Computed values

HSE06 hybrid DFT predicts that a phosphorus-for-selenium substitution in Y$_{3}$Sb$_{2}$Se [P-3m1] (1 in every 4 substituted) has a substitution energy of 0.17 eV.
r2SCAN meta-GGA predicts that Br substituting for S in Rh3Bi2S2 [I213] (1 in 8) has a density of states within about 0.4 eV of the Fermi level of 0.482 states/eV per atom.
r2SCAN meta-GGA gives the (110) surface of TiW8 [I4/mmm] (20.1 Å film) a density of states within about 0.2 eV of the Fermi level of 0.440 states/eV per atom.
PET-OMAD-S (machine-learned potential) gives Br substituting for Te (site 3 of 3) in Sc5GeTe5 [P-1] (1 in 15) a substitution energy of -0.27 eV.
r²SCAN+D3(BJ) predicts that an ultrathin sheet of ordered ReS1.5Se0.5 [P-1, No. 2] (layer count 1) has a cleavage energy of 0.40 J/m2.
HSE06 hybrid DFT gives Zr substituting for Ti (site 1 of 2) in HfTi2VN4 [P4mm] (1 in 8) (remark: doubtful: it includes the strain energy of another functional's geometry) a substitution energy of 0.29 eV.
SOGGA11 predicts that ordered Ba$_{1.5}$Sr$_{0.5}$CuAsO [Pm] (remark: doubtful) has a mean electron effective mass of 0.91 m_e.
PET-MAD-S 1.6+D3(BJ) (machine-learned potential) gives Sb$_{6}$S$_{2}$Te$_{7}$ [C2/m] a formation energy of -0.16 eV/atom.
r2SCAN meta-GGA predicts that substitutional palladium in Ge [P-3m1] (1 in every 36 substituted) has a lattice constant a of 3.996 Å, a lattice constant c of 6.589 Å, a mean distance from the doped site to its 4 nearest neighbours of 2.414 Å and a change in volume per atom of -0.011 %.
HSE06 hybrid DFT gives the (10-10) surface of K2HfH6 [P-62m] (16.3 Å film) a calculated smallest direct gap of 4.009 eV.
r2SCAN meta-GGA predicts that neutral antisite titanium on the germanium sublattice in TiIrGe [Pnma] (24-atom supercell, referenced to the pure elements) has a formation energy of 0.95 eV.
r2SCAN meta-GGA gives ZrVN2 [P4/mmm] a density of 6.455 g/cm³, a mean distance to the nearest neighbour of 2.219 Å, a mean distance from Zr to its 6 nearest neighbours of 2.220 Å and a mean distance from V to its 6 nearest neighbours of 2.220 Å.
DFT-LDA gives a neutral titanium-site vacancy (site 4 of 4) in ZrNbTi$_{6}$Si$_{8}$ [P2/m] (supercell size: 32 atoms) a density of states within about 0.4 eV of the Fermi level of 0.637 states/eV per atom.
HISS gives an atomically thin sheet of ordered PtS$_{0.5}$Se$_{1.5}$ (remark: doubtful) an electron affinity of 4.42 eV.
HSE06 hybrid DFT gives BaIrGaO$_{6}$ (11-20) [P312] (5.2 Å slab) (remark: doubtful: it includes the strain energy of another functional's geometry) a surface energy of 0.38 J/m2.
r2SCAN meta-GGA gives a tin-for-germanium substitution (next to 3 Ir) in Mg$_{4}$IrPdGe$_{2}$ [P-6m2] (12.5% Sn doping) a lattice constant a of 4.363 Å, a lattice constant c of 8.611 Å, a mean distance from the doped site to its 3 nearest neighbours of 2.614 Å and a change in volume per atom of 1.421 %.
r2SCAN meta-GGA predicts that WRh$_{2}$ (001) [I4$_{1}$/amd] (5.7 Å slab) has a density of states within about 0.2 eV of the Fermi level of 0.961 states/eV per atom.
r²SCAN+D4 gives MgZn$_{2}$Te$_{3}$ (100) [I-4m2] (6.5 Å slab) an electron affinity of 3.48 eV.
DFT (PBEsol) gives the (010) surface of MnFe6Al5 [Cmmm] (12.0 Å film) a work function of 4.75 eV.
PET-OMat-S (machine-learned potential) predicts that Ti$_{2}$CrMnO$_{8}$ [Cm] has a volume of 11.8 Å³/atom.
HSE06 hybrid DFT predicts that the (110) surface of TaVW4 [P4/mmm] (4.4 Å film) has a calculated band gap of 0.00 eV.
r²SCAN+D3(BJ)-ATM gives SrMgZnGa$_{2}$ [I-4m2] a formation energy of -0.40 eV/atom.
SevenNet-l3i5 (machine-learned potential) predicts that La$_{2}$CoSi [R3m] (remark: doubtful: it relaxed to a cell whose proportions differ from the given one's by over 8%) has a shear modulus (Hill average) of 3.69 GPa, a Young's modulus (Hill average) of 10.78 GPa, an elastic constant C11 of 61.43 GPa, an elastic constant C12 of 57.18 GPa, an elastic constant C13 of 32.54 GPa and an elastic constant C33 of 46.06 GPa.
PET-MAD-S 1.6 (machine-learned potential) gives a nitrogen-for-tellurium substitution (12-fold site) in keithconnite (Pd$_{20}$Te$_{7}$) (1 in every 7 substituted) a substitution energy of 4.43 eV.
r2SCAN meta-GGA gives a mercury-for-silver substitution in Ag$_{2}$SnSSe$_{2}$ [Cm] (1 in every 12 substituted) (remark: doubtful) a substitution energy of 0.50 eV.
vdW-DF-cx gives Ni$_{4}$Cu (110) [I4/m] (7.8 Å slab) a calculated band gap of 0.00 eV.
r2SCAN meta-GGA predicts that SrLaBiZrO6 [R3] has a formation energy of -3.02 eV/atom.
DFT-LDA gives Sc$_{3}$GaO [P6$_{3}$/mmc] a density of states within about 0.2 eV of the Fermi level of 1.065 states/eV per atom.
HSE06 hybrid DFT predicts that Ca$_{2}$RuH$_{6}$ [Fm-3m] has a calculated band gap of 3.93 eV.
r²SCAN+SOC predicts that Pt$_{5}$Sn [Cmmm] has a formation energy of -0.20 eV/atom.
DFT (PBEsol) predicts that ordered NbAs$_{0.25}$P$_{0.75}$ [Cm] (remark: doubtful: the average over energy may be far from the value at the Fermi level itself, and can even change the other way) has a density of states within about 0.4 eV of the Fermi level of 0.271 states/eV per atom.
r²SCAN+SOC gives RbNa$_{2}$AuO$_{2}$ (010) [Pnnm] (10.1 Å slab) an ionization energy of 2.35 eV.